LDA run on K4SiGeSb4 (I222) finished: minimum optical phonon frequency ω_min at the Γ point (imaginary modes negative) = 44.77 1/cm